Simulation summary

## In₂GaP₃ (I4̄m2, No. 119)
DFT-HSE06 results
calculated band gap E_g: 1.59 eV

## Ca₇ZnIn₁₆O₃₂ (P4̄3m, No. 215)
r2SCANh results
calculated band gap E_g: 3.38 eV

## Cu₃GaS₄ (I4̄2m, No. 121)
DFT-HSE06 results
calculated band gap E_g: 0.00 eV

## Ag₄Zn₃Al₂ (P1̄, No. 2)
r2SCAN+rVV10 results
calculated band gap E_g: 0.00 eV

## Ge₃Te₂S (P3m1, No. 156)
DFT-HSE06 results
calculated band gap E_g: 0.65 eV

## MgSiO₃ perovskite
DD-r2SCANH results
calculated band gap E_g: 9.97 eV
observed: MgSiO3 (enstatite, Pbca): band gap = 8.8 eV (300 K, normal-incidence specular reflectance)

## Hf₂S (P6₃/mmc, No. 194)
DFT-r2SCAN results
calculated band gap E_g: 0.00 eV

## Pt₇Sn₈ReS₈ (P1, No. 1)
r2SCANh results
calculated band gap E_g: 0.81 eV